Computed values

compound & case & method & remark & result \\
\hline
fluorinated anatase TiO2(001), with 4.7 terminal F per nm² & surface Ti atom (bonded to F and 4 O; 1.4 Å below the surface's top heavy atom; one of 6 alike) & r²SCAN on r²SCAN+rVV10 geometries & the real surface's full reconstruction is left out & atoms-in-molecules (AIM) charge on Ti in the ground state 2.32 e; final-state Bader charge of Ti, including the core-hole charge 2.13 e \\
bare C54-TiSi2(001) & surface Ti atom (bonded to 7 Si, and to F of the adsorbate; 0.1 Å above the adsorbate-free surface's top heavy atom) beside intact adsorbed MoF6, coverage 0.64 per nm² & r²SCAN on r²SCAN+rVV10 geometries & the thin slab distorts; the surface is metastable, as it has a lower form; partly dissociated, with a bond stretched by over 18%; at best metastable, as a reacted form is lower; a bond of the surface opens & atoms-in-molecules (AIM) charge on Ti in the ground state 1.39 e; final-state Bader charge of Ti, including the core-hole charge 0.99 e \\
clean TiN(100) surface & surface Ti atom (bonded to 5 N, and to O of the adsorbate; 0.2 Å above the adsorbate-free surface's top heavy atom) beside intact adsorbed butanal, adsorbed at an areal density of 0.86/nm² & r²SCAN on r²SCAN+rVV10 geometries & - & atoms-in-molecules (AIM) charge on Ti in the ground state 2.01 e; final-state Bader charge of Ti, including the core-hole charge 1.65 e \\
monoclinic HfO2(010) between TiN(001) electrodes & Ti atom (bonded to 5 N at 2.01 to 2.24 Å and 1 O at 2.19 Å; in the electrode's outer plane) in a stack & DFT-r2SCAN & one small model of the interface; the stack has a lower, rebuilt form & titanium net charge from Bader partitioning of the ground-state density 1.87 e \\